Crystal	Space group	Functional	Remark	Mixing energy relative to Cs₂Te₃ and Cs₂Se₃ in the Cc structure [meV/atom]
Cs₂TeSe₂	Cmc2₁, #36	revTPSS	doubtful: it includes the strain energy of another functional's geometry	-52.34